Simulation summary

crystal & space group & case & functional & result \\
\hline
LiCa$_6$Co(SeO$_3$)$_8$ & I$\bar{4}$, no. 82 & - & r²SCAN+U & density ρ 3.43 g/cc; formation energy with respect to competing phases 28 meV per atom \\
LiY7Cu16O32 & P2 & - & B3LYP & largest atomic magnetic moment 0.67 Bohr magnetons; J$_s$ 0.00 T; magnetic energy difference ΔE = E$_{other}$ − E$_{FM}$ (lowest-energy other order) -1 meV per magnetic atom \\
Re2BC & P-6m2 & - & r2SCAN meta-GGA & shear modulus G 273 GPa; Young's modulus E 669 GPa \\
Ca$_3$MoO$_6$ & Ia$\bar{3}$, no. 206 & - & r²SCAN+U & mean atomic volume 14 A^3/atom \\
YBiSc2(BO3)4 & P-1 & - & r2SCAN meta-GGA & ΔH$_f$ -3.0 eV/atom \\
VGaAl2 & I-4m2 & (111) surface & r²SCAN+rVV10 & surface energy γ 2.0 J/m² \\
BaY$_2$Hf$_4$Te$_{12}$ & C2/m, no. 12 & - & r2SCAN meta-GGA & ΔH$_f$ -1.3 eV/atom \\
Mn$_8$Sn$_5$ & Pnma, no. 62 & (001) surface & RPBE & energy of hydrogen adsorption with the revised Perdew–Burke–Ernzerhof (RPBE) functional -0.39 eV; energy of chlorine adsorption with the revised Perdew–Burke–Ernzerhof (RPBE) functional -1.34 eV; RPBE adsorption energy difference E$_{ads}$(H) − E$_{ads}$(Cl) 0.95 eV \\